Simulation summary

At the vdW-DF-C09 level, the (010) facet of RbGeF2Cl (No. 11) (12.0 Å slab) shows an EA of 2.16 eV. At the v2-sregTM level, V(Al)^× (next to 6 Ag and 6 Al) in Ag3Cu2Al3 (No. 156) (32 atoms per supercell) shows a mean density of states in a window of roughly ±0.4 eV centred on EF of 0.304 states/eV per atom. According to HSEsol, a thin film exposing the (0001) face of LaBr3 (about 11 Å thick, with chlorine in place of the outermost bromine) has an EA of 2.53 eV. At the PET-OMat-S (machine-learned potential) level, Sc2RuNi (P4/mmm) shows a B0 of 118 GPa. At the DFT-PBEsol level, the (110) surface of NbPdZn2 (P4/mmm) (8.1 Å film) shows a surface energy σ of 1.84 J m-2. According to BEEF-vdW, Bi(i)^× in Ba4BiSe2 (No. 141) (28 atoms per supercell) has a mean density of states in a window of roughly ±0.4 eV centred on EF of 0.471 states/eV per atom. According to DFT-HSE06, Mg substituting for Li in LiLa2AuO2Se2 (P-4m2) (1 in 4) has a theoretical max. energy gap near EF of 2.058 eV and a theoretical ε(lowest unoccupied) − ε(highest occupied) of 0.000 eV. At the MACE-MPA-0 (machine-learned potential) level, Y4SiAs2Se (No. 119) (remark: without LO-TO splitting) shows a highest optical phonon frequency at Γ of 257 cm^-1. At the OFR2 level, a thin film exposing the (001) face of Ni4Au2Sn7 (≈8-Å-thick layer with the outermost Sn substituted by Si, indices in the ordered crystal's lattice basis) shows an E_vac − EF of 4.71 eV. At the HISS level, a neutral Sb vacancy (4-fold site) in BaAgCuSb2 (P4/nmm) (30-atom cell) shows a mean density of states in a window of roughly ±0.4 eV centred on EF of 0.254 states/eV per atom. According to DFT-HSE06, Pt(Ag) in AgTaS3 (No. 63) (1 of 6 replaced) has a mean density of states in a window of roughly ±0.4 eV centred on EF of 0.094 states/eV per atom. According to r2SCAN+rVV10, Pd(Pt) in Hf2V3Pt (No. 166) (1 of 4 replaced) has an energy of substitution of 1.45 eV. According to DFT-PBEsol, the (100) facet of MnCo5Zn2 (No. 139) (10.0 Å slab) has a net magnetic moment μ of 1.19 μ_B/atom. According to DFT-HSE06, S substituting for O (next to 1 Te) in Bi6TeO12 (R-3) (1 in 24) has an energy of substitution of 2.42 eV. At the HSEsol level, the (010) surface of Ca3Ni2Ga3 (C2/m) (6.1 Å film) shows an E_vac − EF of 3.51 eV. At the DFT-PBEsol level, the (001) surface of NiAuSn4 (P21/c) (9.9 Å film) shows a surface energy σ of 0.45 J m-2. According to DFT-r2SCAN, Be2ZnCdSTe3 (No. 5) has a V/N of 24.6 Å³/atom. At the DFT-PBEsol level, Mg2RuIn (No. 194) shows a formation energy per atom of -0.03 eV/atom. According to WC, Ni(Si) in Si2CN4 (No. 7) (1 of 8 replaced) has a total magnetic moment per cell of 3.992 μ_B and a max. atomic spin moment ms of 1.668 μ_B. At the DFT-r2SCAN level, V(S)^× (next to 4 Zn) in Cd2Zn3S3Se2 (No. 8) (pure-element reservoirs, 30-atom supercell) shows an energy of formation of 3.77 eV. At the DFT-HSE06 level, Ca2Cu3Al (No. 194) shows a theoretical band gap of 0.00 eV. At the DFT-r2SCAN level, the (110) surface of Zn2ZrGe2 (Cmcm) (11.2 Å film) shows an E_vac − EF of 4.62 eV. According to DFT-PBEsol, LaPtAl (No. 62) has a mean density of states in a window of roughly ±0.4 eV centred on EF of 0.561 states/eV per atom. According to DFT-PBEsol, Mo10B5C (No. 3) (closely spaced impurity pair) (remark: doubtful: the cell, or its vacuum, may be too small for this result) has an energy change ΔE on forming the pair from isolated defects of -0.400 eV.